{"formula": "Ta at the Ru(0001)/Si-terminated 3C-SiC(111) coincidence interface", "case": "site of lowest segregation energy, one solute atom per 0.76 nm², near-coincidence match of 4:3 surface cells, in-plane rotation 30°, misfit accommodated by straining SiC 1.4% and 1.4%", "xc": "r²SCAN", "remark": "an idealized interface, with no sites tried inside the SiC", "d_min(Ta-C) at the Ta solute [angstrom]": 2.46, "d_min(Ta-Ru) at the Ta solute [angstrom]": 2.68, "d_min(Ta-Si) at the Ta solute [angstrom]": 2.77, "Bader charge of the Ta solute [e]": 1.43, "Hirshfeld magnetic moment of the Ta solute [Bohr magnetons]": 0.00, "Voronoi cell volume of the Ta solute [Å³]": 14.7}